Simulation summary

[r²SCAN+rVV10] Y5Ge2Sb2 [Cmce]: elastic modulus c44 = 36.1 GPa, elastic modulus c55 = 47.0 GPa, elastic modulus c66 = 18.5 GPa
[DFT (r2SCAN)] Al5Ni2Y [Immm]: elastic modulus c44 = 58.0 GPa, elastic modulus c55 = 75.8 GPa, elastic modulus c66 = 86.3 GPa
[DFT (r2SCAN)] Pt2Pd4Mg2P [I4/mmm] (remark: elastically unstable): elastic modulus c11 = 163 GPa, elastic modulus c12 = 165 GPa, elastic modulus c13 = 128 GPa, elastic modulus c33 = 222 GPa, elastic modulus c44 = -13.6 GPa, elastic modulus c66 = 42.9 GPa
[DFT (r2SCAN)] Zn2Au6Pd [C2/m]: elastic modulus c11 = 176 GPa, elastic modulus c12 = 139 GPa, elastic modulus c13 = 121 GPa, elastic modulus c22 = 152 GPa, elastic modulus c23 = 129 GPa, elastic modulus c33 = 181 GPa
[DFT (r2SCAN)] Ru5MoV6 [Cmmm]: elastic modulus c44 = 107 GPa, elastic modulus c55 = 103 GPa, elastic modulus c66 = 129 GPa
[DFT (r2SCAN)] PtRhZr2 [Amm2]: elastic modulus c44 = 24.0 GPa, elastic modulus c55 = 56.3 GPa, elastic modulus c66 = 75.5 GPa
[DFT (r2SCAN)] Ni3ScP2 [C2/m]: elastic modulus c44 = 100 GPa, elastic modulus c55 = 86.2 GPa, elastic modulus c66 = 78.9 GPa, elastic modulus c15 = 6.8 GPa, elastic modulus c25 = 2.3 GPa, elastic modulus c35 = -15.1 GPa
[r²SCAN+rVV10] Bi4AuMg10 [I4/m]: elastic modulus c16 = 3.4 GPa
[DFT (r2SCAN)] Al2Ag2MgCa [P-3m1]: elastic modulus c11 = 137 GPa, elastic modulus c12 = 49.1 GPa, elastic modulus c13 = 28.3 GPa, elastic modulus c33 = 70.7 GPa, elastic modulus c44 = 24.8 GPa, elastic modulus c14 = 2.7 GPa
[DFT (r2SCAN)] NaTl3Cu4Te2O12 [C2/m]: elastic modulus c11 = 98.4 GPa, elastic modulus c12 = 21.2 GPa, elastic modulus c13 = 26.8 GPa, elastic modulus c22 = 145 GPa, elastic modulus c23 = 62.7 GPa, elastic modulus c33 = 177 GPa
[DFT (r2SCAN)] Rh8Sr3B6 [Fmmm]: elastic modulus c44 = 84.5 GPa, elastic modulus c55 = 87.1 GPa, elastic modulus c66 = 84.9 GPa
[DFT (r2SCAN)] In4Au4Sr3 [Immm]: elastic modulus c44 = 17.2 GPa, elastic modulus c55 = 14.7 GPa, elastic modulus c66 = 44.9 GPa
[DFT (r2SCAN)] YCuGa2 [Cmcm]: elastic modulus c11 = 124 GPa, elastic modulus c12 = 92.1 GPa, elastic modulus c13 = 50.8 GPa, elastic modulus c22 = 140 GPa, elastic modulus c23 = 67.2 GPa, elastic modulus c33 = 178 GPa
[DFT (r2SCAN)] Gd2AlGe6 [C2/m]: elastic modulus c11 = 124 GPa, elastic modulus c12 = 74.8 GPa, elastic modulus c13 = 44.2 GPa, elastic modulus c22 = 127 GPa, elastic modulus c23 = 39.9 GPa, elastic modulus c33 = 157 GPa
[r²SCAN+rVV10] C8H16N2O2 [P2_1/c]: elastic modulus c46 = 1.9 GPa
[DFT (r2SCAN)] Ca5Zn2Al [I4/mcm]: elastic modulus c11 = 47.7 GPa, elastic modulus c12 = 22.5 GPa, elastic modulus c13 = 25.8 GPa, elastic modulus c33 = 37.2 GPa, elastic modulus c44 = 23.9 GPa, elastic modulus c66 = 21.0 GPa
[DFT (r2SCAN)] KScF4 [C2/m]: elastic modulus c44 = 16.9 GPa, elastic modulus c55 = 17.8 GPa, elastic modulus c66 = 13.9 GPa, elastic modulus c15 = -1.8 GPa, elastic modulus c25 = 0.3 GPa, elastic modulus c35 = -6.6 GPa
[DFT (r2SCAN)] BiZnPt5 [P4/mmm]: elastic modulus c11 = 236 GPa, elastic modulus c12 = 158 GPa, elastic modulus c13 = 146 GPa, elastic modulus c33 = 240 GPa, elastic modulus c44 = 62.3 GPa, elastic modulus c66 = 92.5 GPa
[DFT (r2SCAN)] ZnCu3Ba2F14 [C2/c]: elastic modulus c44 = 21.3 GPa, elastic modulus c55 = 28.8 GPa, elastic modulus c66 = 19.1 GPa, elastic modulus c15 = -3.4 GPa, elastic modulus c25 = -2.6 GPa, elastic modulus c35 = 4.8 GPa
[DFT (r2SCAN)] Ba2CdH6P4O16 [P2_1/c]: elastic modulus c46 = -3.5 GPa
[DFT (r2SCAN)] CuPd9Sc2 [P4/mmm]: elastic modulus c11 = 198 GPa, elastic modulus c12 = 146 GPa, elastic modulus c13 = 145 GPa, elastic modulus c33 = 204 GPa, elastic modulus c44 = 81.8 GPa, elastic modulus c66 = 81.8 GPa
[r²SCAN+rVV10] AuLaBaTe3 [Cmcm]: elastic modulus c11 = 79.3 GPa, elastic modulus c12 = 31.0 GPa, elastic modulus c13 = 17.0 GPa, elastic modulus c22 = 53.4 GPa, elastic modulus c23 = 26.8 GPa, elastic modulus c33 = 70.3 GPa
[DFT (r2SCAN)] Sr3B6O13H2 [P-1]: elastic modulus c44 = 45.8 GPa, elastic modulus c55 = 52.7 GPa, elastic modulus c66 = 31.8 GPa, elastic modulus c14 = 3.3 GPa, elastic modulus c15 = -9.0 GPa, elastic modulus c16 = -5.4 GPa
[DFT (r2SCAN)] Zn4Cu5Te3O18 [C2/c]: elastic modulus c44 = 56.4 GPa, elastic modulus c55 = 44.5 GPa, elastic modulus c66 = 13.8 GPa, elastic modulus c15 = -8.1 GPa, elastic modulus c25 = 0.3 GPa, elastic modulus c35 = -3.1 GPa